First-principles data

With PET-MAD-S 1.6 (machine-learned potential), we obtain for tetragonal Zr2Ag3 (P4/nmm, no. 129) ((100) in-plane biaxial strain of -1%) a lowest optical phonon at the zone centre (negative if imaginary) of 50.33 cm⁻¹.
Calculations on rhombohedral K2MoBr6 (R-3, no. 148) with DFT (LDA) (remark: doubtful: it includes the strain energy of another functional's geometry) yield an energy of formation of -1.37 eV per atom.